HSE06 run on VTbO3 (Pnma, #62) (remark: 4f levels left out) finished: calculated least direct gap = 2.80 eV, calculated band gap with spin-orbit coupling = 2.78 eV
r2SCAN+rVV10 run on Ru3ThC (Pm-3m, #221), (211) facet finished: work function = 3.78 eV
HSE06 run on Ag16ScAl7B8O32 (I-4) finished: magnetic moment = 0.00 μB per atom
an optimally tuned hybrid with spin-orbit coupling run on ZnCd2Te3 (Cc, #9) finished: calculated band gap = 1.87 eV